First-principles data

* ordered In0.4Ga0.4Al0.2As [Cm]: SCAN (remark: doubtful: it includes the strain energy of another functional's geometry) formation energy from the elements -0.38 eV/atom
* Hf6NbN7 [R-3m]: DFT (PBE) formation energy from the elements -1.65 eV/atom
* ordered Zn0.75Cd0.25Se0.5S0.5 [Pm]: DFT (PBEsol) formation energy from the elements -0.68 eV/atom
* Ba2S3 [I41md]: optB88-vdW (remark: doubtful: it includes the strain energy of another functional's geometry) formation energy from the elements -1.92 eV/atom
* TiTaMo2Si8 [C222]: r2SCAN meta-GGA formation energy from the elements -0.42 eV/atom
* Si3Ge2Sn [P3m1]: SevenNet-0 (machine-learned potential) formation energy from the elements 0.06 eV/atom
* TaWGe2Si2 [C2/m]: PET-OMAD-S (machine-learned potential) formation energy from the elements -0.28 eV/atom
* CaSn3Se3S [Pm-3m]: MACE-MPA-0+D3(BJ) (machine-learned potential) formation energy from the elements -0.91 eV/atom